First-principles data

B2 LaHg
functional: r²SCAN
pressure derivative of the highest mode frequency: 4.0 cm-1/GPa
Grüneisen parameter of the highest-frequency mode: 2.90
min. Grüneisen γ (modes ≥ 50 cm-1): 2.9
K_0: 56 GPa

rhombohedral ScSiSe₃ (R3̄)
functional: r2SCAN+rVV10
pressure derivative of the highest mode frequency: 2.5 cm-1/GPa
Grüneisen parameter of the highest-frequency mode: 0.11
min. Grüneisen γ (modes ≥ 50 cm-1): 0.1
K_0: 27 GPa

hexagonal ordered W₀.₂₅Mo₀.₇₅Se₂ (P6̄m2)
functional: r2SCAN+rVV10
pressure derivative of the highest mode frequency: 2.2 cm-1/GPa
Grüneisen parameter of the highest-frequency mode: 0.24
min. Grüneisen γ (modes ≥ 50 cm-1): 0.2
K_0: 39 GPa

V(BF4)F (C2/c)
functional: r2SCAN+U
pressure derivative of the highest mode frequency: 10.0 cm-1/GPa
Grüneisen parameter of the highest-frequency mode: 0.19
min. Grüneisen γ (modes ≥ 50 cm-1): -1.7
K_0: 21 GPa

rhombohedral Li₂TaNbO₆ (lithium tantalum niobium oxide) (R3)
functional: r²SCAN
pressure derivative of the highest mode frequency: 3.1 cm-1/GPa
Grüneisen parameter of the highest-frequency mode: 0.42
min. Grüneisen γ (modes ≥ 50 cm-1): 0.26
K_0: 124 GPa

rhombohedral NiMnF₆ (nickel manganese fluoride) (R3̄)
functional: r2SCAN+U
pressure derivative of the highest mode frequency: 2.9 cm-1/GPa
Grüneisen parameter of the highest-frequency mode: 0.17
min. Grüneisen γ (modes ≥ 50 cm-1): 0.11
K_0: 36 GPa

Ba3CaRu2O9 (P-3m1)
functional: r²SCAN
pressure derivative of the highest mode frequency: 6.1 cm-1/GPa
Grüneisen parameter of the highest-frequency mode: 1.03
min. Grüneisen γ (modes ≥ 50 cm-1): 0.53
K_0: 132 GPa

Sr6ScGa(BO3)6 (R-3)
functional: r²SCAN
pressure derivative of the highest mode frequency: 5.8 cm-1/GPa
Grüneisen parameter of the highest-frequency mode: 0.42
min. Grüneisen γ (modes ≥ 50 cm-1): -0.07
K_0: 95 GPa